Computed values

Task: estimate the r2SCAN+rVV10 result for monoclinic P21/c ZrO2 co-doped with Ca (3.12%) and W (3.12%) on the cation sublattice (0 GPa, Zr30CaWO64 quasirandom supercell, single configuration).
Answer: mean Born effective charge on Ca atoms 2.55 e, mean Born effective charge on Zr atoms 5.32 e, mean Born effective charge on W atoms 6.81 e and mean Born effective charge on O atoms -2.64 e